Calculated properties

Calculations on C₆H₁₆Cl₄CoN₂ [C2/c, No. 15] with r²SCAN+rVV10 yield an electric field gradient V_zz at N of -1.89 ×10²¹ V/m², a quadrupole asymmetry parameter for nitrogen of 0.96, a magnitude of the N quadrupole coupling constant of 0.935 MHz, a highest nuclear quadrupole resonance frequency of nitrogen of 0.927 MHz, an electric field gradient V_zz at Co of -1.93 ×10²¹ V/m² and a quadrupole asymmetry parameter for cobalt of 0.29.